Within DFT (r2SCAN), indium(III) phosphate (InPO₄) [Pnma] (T/K = 300) is found to have a phonon thermal conductivity along the a axis of 4.6 W/m·K, a b-axis lattice thermal conductivity of 4.1 W/m·K and a c-axis phonon thermal conductivity kph of 3.9 W/m·K.